Computed values

Compound & Space group & Case & Method & Remark & Result \\
\hline
SiMe(NMe2)3 adsorbed on bare Cu(111) & - & undissociated, 1.14 molecules/nm² & vdW-DF2 & the same calculation in r2SCAN+rVV10 missed its lab check & adsorption energy (negative if bound) -0.58 eV \\
K$_6$ZnBi$_5$ & Pmmn & r²SCAN meta-GGA geometry, axes labelled b, c, a from longest to shortest & PBEsol + Boltzmann transport with a constant mean free path & the same calculation in r2SCAN missed its lab check; without dispersion, so weakly bound layers or chains may lie too far apart; its Fermi surface is small, so slight doping could change this greatly; the mean Hall coefficient's sign depends on the scattering that is assumed; so anisotropic that a polycrystal's value can lie far from the mean; numerically unsure, as it hardly conducts in one direction & apparent carrier density from the size of the mean Hall coefficient at 295 K 0.0504 ×10²² cm⁻³ \\
amorphous InGaZnO4 (cooled at 270 K/ps) & - & O atom (bonded to 2 Ga and 2 Zn; 3.77 Å from the defect) at an O vacancy holding one H (charge -1; as H on metal; the missing O was bonded to 2 In, 1 Ga and 1 Zn; nearest metals Zn at 1.8 Å, In at 1.8 Å, Ga at 1.9 Å, In at 2.7 Å and Ga at 3.3 Å) & LAK on r²SCAN geometries & such values missed their lab check; a learned potential made the glass; it may ionize in a larger cell; metals trap two of the electrons, and in HSE06 such forms are almost never as stable as charge +1; includes a lasting rearrangement of the glass & quadrupole coupling C_Q of ¹⁷O -2.55 MHz \\
Si$_3$N$_4$ (amorphous) & - & one He atom, at one supercell's bottleneck, ringed by 4 Si and 4 N atoms and centred 1.85 Å from the nearest atom of the empty host, with a closest He–N contact of 2.02 Å & PBE0-D3(BJ) on r²SCAN+rVV10 geometries & not checked against measurements; a learned potential made the glass & barrier to permeation (highest point of the easiest path through the glass, relative to the free gas) 2.41 eV; barrier to diffusion (highest point of the easiest path through the glass, relative to the lowest site) 2.25 eV \\
cobalt disilicide (CoSi$_2$) & Fm$\bar{3}$m & freestanding 0.61-nm-thick (111)-oriented thin film, 6-atomic-layer slab, Si-terminated on both sides, unrelaxed spacing of 0.77 Å to the subsurface Co layer & r²SCAN & - & relaxed interlayer spacing (layers 1 and 2 from the top) 0.674 Å; relaxed interlayer spacing (layers 2 and 3 from the top) 0.793 Å; relaxed interlayer spacing (layers 3 and 4 from the top) 1.497 Å \\
clean GaAs(001)-β2(2×4) & - & reaction H2(g) → H* + H* (dissociative adsorption) at the two atoms of one dimer (bare As and bare As), the dimer is a top one, 2.55 nm² cell & transition-state theory on rev-vdW-DF2//r²SCAN+rVV10 & r2SCAN+rVV10 missed its lab check on barriers & log10 of the rate of crossing the barrier in s⁻¹ (from the gas at 1 Torr, per free site, 400 °C) -13.0; log10 of the rate of crossing the barrier in s⁻¹ (from the gas at 1 Torr, per free site, 550 °C) -9.8; log10 of the rate of crossing the barrier in s⁻¹ (from the gas at 1 Torr, per free site, 700 °C) -7.6 \\
the gas-phase reaction HfF2Cl2 → HfFCl2 + F & - & - & PBE0-D3(BJ) & - & Hf-F distance to the leaving ligand in the reactant 1.876 Å; total Wiberg-Mayer bond order to the leaving ligand 0.88; relaxed force constant of the bond that breaks 447 N/m; Bader charge on the leaving ligand in the reactant -0.69 e; electronic dissociation energy to unrelaxed fragments 675 kJ/mol \\
amorphous In-Zn-O with In:Zn = 1:3 & - & O atom (bonded to 1 In and 3 Zn at 1.93 to 2.11 Å), defect-free, melt-quenched sample 1 & r²SCAN with semicore states & such values missed their lab check; a learned potential made the glass & quadrupole coupling C_Q of ¹⁷O 4.50 MHz \\
Ti substituting for one Si atom 2.1 Å beneath the Ru/Si-terminated (110) surface of CsCl-type RuSi & - & - & BEEF-vdW on rescaled rev-vdW-DF2 geometries & the same calculation in rev-vdW-DF2 missed its lab check on pure metals & substitution energy (Ti taken from solid Ti, Si returned to solid Si) -1.04 eV; segregation energy (from the like site 4.2 Å deep, negative if this site is favored) -0.13 eV \\
Cu in place of one Rh atom 5.2 Å below the Rh(110) surface & - & - & BEEF-vdW on rescaled rev-vdW-DF2 geometries & the same calculation in rev-vdW-DF2 missed its lab check on pure metals & substitution energy (Cu taken from solid Cu, Rh returned to solid Rh) 0.24 eV \\
hydroxylated monoclinic ZrO$_2$ ($\bar{1}$11) surface with a bridging OH density of 4.5 nm⁻² & - & reaction O-H* + HfCl4 → O-HfCl3* + HCl at a full inhibitor layer of bis(dimethylamino)dimethylsilane (bound by SiMe2(NMe2)2 + H* → SiC4H12N* + C2H7N; 2.3 per nm²), surface cell area 1.33 nm² & r²SCAN+rVV10 & not checked against measurements; other bonds change too; the reference layer relaxed to a lower form & reaction energy (from the separated reactants to the separated products) 1.95 eV \\
calcium- and titanium-codoped wurtzite GaN, with 4.17% and 4.17% of cation sites occupied, respectively & - & zero stress, one Ga$_{44}$Ca$_2$Ti$_2$N$_{48}$ SQS supercell, coherent switching path through the planar layered-hexagonal structure & HSE06 on r²SCAN+rVV10 geometries & - & calculated band gap (at the transition state) 2.72 eV \\
gas-phase ion-pair formation e⁻ + Si(NMe2)3(OEt) → Si(NMe2)3⁺ + OEt⁻ + e⁻ & - & - & PBE0-D3(BJ)//ωB97X-D3(BJ) & not checked against measurements & thermochemical threshold energy at 0 K 8.38 eV \\
gas-phase dissociation SiPh(OMe)2⁺ → Si(OMe)2 + Ph⁺ & - & - & ωB97M-V//ωB97X-D3(BJ) & not checked against measurements & dissociation energy at 0 K 4.52 eV \\
Fe substituting for W adjacent to V_S in free-standing monolayer 2H-WS$_2$ & - & - & dielectric-dependent range-separated hybrid r²SCAN & - & most stable charge with Fermi level in mid gap 0.00 e; highest stable charge 1 e; lowest stable charge -2 e \\
gas-phase reaction Si(CH3)3(N(CH3)2) + Si(O)(OSiH3)2 → Si(CH3)3(OSi(OSiH3)2(N(CH3)2)) & - & second reactant: a molecular model of a silanone, which is an Si=O; surface modeled: silica & ωB97X-D3(BJ) & - & reaction entropy at 298 K and 1 bar -187.7 J/(mol K); zero-point contribution to the reaction enthalpy 8.1 kJ/mol \\